Computed values

We ran SevenNet-l3i5 (machine-learned potential) on LiLaS2 (space group R-3m) and found that its bulk modulus B0 is 40 GPa.